Computed values

Formula, Symmetry, Functional, min. Au–1NN distance [angstrom], Maximum distance from Au to its first-shell neighbors [angstrom]
Au3Cu5Sn8, Pm, GGA-PBEsol, 2.572, 2.893
Au3CuSn4, C2/m, r²SCAN, 2.615, 2.926